First-principles data

GW (G0W0 from r²SCAN) predicts that Zn2CdSnO4 [Imm2] has a calculated lowest direct band-gap energy E_dir of 2.101 eV.
vdW-DF3-opt2 predicts that Ga3Al3Sb2PAs3 [Cm] has a calculated lowest direct band-gap energy E_dir of 0.975 eV.
HSE predicts that TlAsP2S6 [P21] has a calculated lowest direct band-gap energy E_dir of 3.175 eV.
GW (G0W0 from r²SCAN) predicts that CH3F [P21/c] (at 2 GPa) (remark: doubtful: the cells may differ in a second way, such as a distortion that only some of them made, so their differences needn't come from the stated change) has a calculated lowest direct band-gap energy E_dir of 11.57 eV.